Simulation summary

| crystal | space group | case | functional | remark | result |
|---|---|---|---|---|---|
| baddeleyite (ZrO2) | - | oxygen vacancies, orientation-averaged, tetracoordinated oxygen site, charge-neutral, 1×10²⁶ defects/m³ | HSE06 (partly with r2SCAN force constants) + T-matrix and Boltzmann transport | the same calculation in r2SCAN missed its lab check; the host's anharmonic force constants fit less well than usual; a lower structure may have been missed; this charge state may not be the stable one | lattice thermal conductivity at 300 K (free paths limited by boundaries to 20 nm) 4.98 W/(m K); lattice thermal conductivity at 300 K (free paths limited by boundaries to 100 nm) 7.25 W/(m K); lattice thermal conductivity at 300 K (free paths limited by boundaries to 1000 nm) 9.43 W/(m K) |
| wurtzite GaN | - | point defect Ta_i, charge state +3, free-carrier scattering neglected, directionally averaged | PBEsol (partly with r2SCAN force constants) + T-matrix and Boltzmann transport | the same calculation in r2SCAN missed its lab check on dopants that give free carriers; the defect's scattering is probably a little low; rough, as a distortion around the defect is nearly unstable | lattice thermal conductivity at 300 K (1e17 defects/cm³) 221 W/(m K); lattice thermal conductivity at 300 K (1e18 defects/cm³) 204 W/(m K); lattice thermal conductivity at 300 K (1e19 defects/cm³) 135 W/(m K); lattice thermal conductivity at 300 K (1e20 defects/cm³) 40.9 W/(m K) |
| β-Ga2O3 | - | point defect Nb_Ga, six-fold coordinated Ga site, charge +1, 1 unpaired spin, without free-carrier scattering, 1e20 cm⁻³, directional average | PBEsol (partly with r2SCAN force constants) + T-matrix and Boltzmann transport | the same calculation in r2SCAN missed its lab check on dopants that give free carriers; the defect's scattering is probably a little low; leaves out scattering by the defect's spin or reorientation | lattice thermal conductivity at 300 K (free paths limited by boundaries to 20 nm) 5.42 W/(m K); lattice thermal conductivity at 300 K (free paths limited by boundaries to 100 nm) 8.62 W/(m K); lattice thermal conductivity at 300 K (free paths limited by boundaries to 1000 nm) 12.9 W/(m K) |
| 4H-SiC | P63mc | interstitial Co, 4H polytype, charge +1, 2 unpaired electrons, no free-carrier scattering, averaged over directions | HSE06 (partly with r2SCAN force constants) + T-matrix and Boltzmann transport | the same calculation in r2SCAN missed its lab check on dopants that give free carriers; the defect's scattering is probably a little low; leaves out scattering by the defect's spin or reorientation | lattice thermal conductivity at 300 K (1e17 defects/cm³) 470 W/(m K); lattice thermal conductivity at 300 K (1e18 defects/cm³) 455 W/(m K); lattice thermal conductivity at 300 K (1e19 defects/cm³) 373 W/(m K); lattice thermal conductivity at 300 K (1e20 defects/cm³) 206 W/(m K) |
| zincblende AlAs | - | point defect Ta_Al, 1E20 defects/cc, defect charge +2, free-carrier scattering off | PBEsol (partly with r2SCAN force constants) + T-matrix and Boltzmann transport | the same calculation in r2SCAN missed its lab check on dopants that give free carriers; the defect's scattering is probably a little low; from a small supercell, whose images affect the defect strongly | lattice thermal conductivity at 300 K (with only the defect's force-constant change) 32.3 W/(m K) |
| rutile GeO2 | P42/mnm | C on O's site, charge -1, 1 unpaired electron, no free-carrier scattering, 1e20 defects/cm³, averaged over directions | HSE06 (partly with r2SCAN force constants) + T-matrix and Boltzmann transport | the same calculation in r2SCAN missed its lab check on dopants that give free carriers; leaves out scattering by the defect's spin or reorientation | lattice thermal conductivity at 300 K (with only the defect's mass change) 52.3 W/(m K) |
| cubic InAs | No. 216 | point defect Pb_In, 1E20 defects/cc, defect charge +1, free-carrier scattering off | PBEsol (partly with r2SCAN force constants) + T-matrix and Boltzmann transport | the same calculation in r2SCAN missed its lab check on dopants that give free carriers; the defect's scattering is probably a little low; the host's gap nearly or wholly closes in this functional | lattice thermal conductivity at 300 K (with only the defect's force-constant change) 19.3 W/(m K) |
| rhombohedral GaInZnO4 | No. 160 | point defect Y_Zn, ordered model, q = +1, n_def = 1×10²⁰ cm⁻³, without phonon-carrier scattering | PBEsol (partly with r2SCAN force constants) + T-matrix and Boltzmann transport | the same calculation in r2SCAN missed its lab check on dopants that give free carriers; the defect's scattering is probably a little low; the real, disordered material conducts heat much less well | lattice thermal conductivity at 300 K (along c) 14.2 W/(m K) |
| zinc-blende GaAs | F-43m | Zr on Ga's site, neutral, 1 unpaired electron | HSE06 (partly with r2SCAN force constants) + T-matrix and Boltzmann transport | the same calculation in r2SCAN missed its lab check; leaves out scattering by the defect's spin or reorientation; from a small supercell, whose images affect the defect strongly | lattice thermal conductivity at 300 K (1e17 defects/cm³) 45.9 W/(m K); lattice thermal conductivity at 300 K (1e18 defects/cm³) 43.8 W/(m K); lattice thermal conductivity at 300 K (1e19 defects/cm³) 35.4 W/(m K); lattice thermal conductivity at 300 K (1e20 defects/cm³) 20.4 W/(m K); lattice thermal conductivity at 300 K (1e21 defects/cm³) 7.97 W/(m K) |
| cubic MgO | No. 225 | point defect Fe_i, charge state +3, 5 unpaired electrons, free-carrier scattering neglected, defect concentration 1 × 10²⁰ cm⁻³ | r2SCAN + T-matrix and Boltzmann transport | this method missed its lab check on dopants that give free carriers; the defect's scattering is probably a little low; leaves out scattering by the defect's spin or reorientation | lattice thermal conductivity at 300 K (with only the defect's force-constant change, as if it had no mass) 30.7 W/(m K) |
| wurtzite AlN | P63mc | Fe on Al's site, charge +2, 3 unpaired electrons, no free-carrier scattering, 1e20 defects/cm³, averaged over directions | r2SCAN + T-matrix and Boltzmann transport | this method missed its lab check on dopants that give free carriers; leaves out scattering by the defect's spin or reorientation; rough, as its electronic state depends on the k-points; the force constants are rough | lattice thermal conductivity at 300 K (with only the defect's mass change) 229 W/(m K) |
| zincblende GeSi | - | point defect Rh_Ge, ordered cell, neutral defect with 1 unpaired spin, defect density 1e20 cm⁻³ | HSE06 (partly with r2SCAN force constants) + T-matrix and Boltzmann transport | the same calculation in r2SCAN missed its lab check; leaves out scattering by the defect's spin or reorientation; rough, as its electronic state depends on the k-points; the real, disordered material conducts heat much less well | lattice thermal conductivity at 300 K (with only the defect's mass change) 104 W/(m K); lattice thermal conductivity at 300 K (with only the defect's force-constant change) 32.0 W/(m K) |